Calculated properties

At the r2SCAN+rVV10 level, Rb2PdBrCl3 (Amm2) shows an E_f of -1.58 eV/atom. At the r²SCAN level, Mg3WO6 (Pa-3) shows an E_f of -2.71 eV/atom. At the r²SCAN level, V2WCr (P4/mmm) shows an E_f of 0.00 eV/atom. At the r²SCAN level, LiCeCuCl6 (P-1) shows an E_f of -1.83 eV/atom. At the r²SCAN level, FrCuF3 (I4/mcm) shows an E_f of -2.30 eV/atom. According to r²SCAN, Rh2CoGa (Fm-3m) has an E_f of -0.37 eV/atom. According to r2SCAN+rVV10, Rb2NaInBi2 (Ibam) has an E_f of -0.53 eV/atom. At the r²SCAN level, ScTi3Cu2 (P4mm) shows an E_f of -0.07 eV/atom.